tetragonal Co2Sn2Sr [I4/mmm, No. 139]
functional: PBEsol
bulk modulus: 78 GPa

orthorhombic BrCl3PdTl2 [Amm2, No. 38]
functional: WC
hole mass (harmonic mean over directions): 0.567 m_e

HgZn3SeTe3 [P3m1]
functional: B1WC
computed band gap: 0.72 eV

tetragonal ordered Cs0.5Na0.5I [P4/nmm, No. 129]
functional: optB86b-vdW
volume: 46.2 Å³ per atom

BeTe [F-43m], +0.5% biaxial strain in the (111) plane
functional: DD-PBE0
computed smallest direct gap: 4.394 eV
measured: unstrained BeTe (F-43m): smallest direct gap 4.1 eV (298 K)

MoCu2Ni [P4/mmm], on the lattice of MoRu2Ni
functional: PBEsol
net moment: 0.67 μB per atom

tetragonal Al2BLaRu2 [P4/mmm, No. 123]
functional: PBEsol+DMFT
computed band gap: 0.00 eV

NiPdAu2Sn8 [I4/mmm]
functional: HSE06
computed band gap: 0.00 eV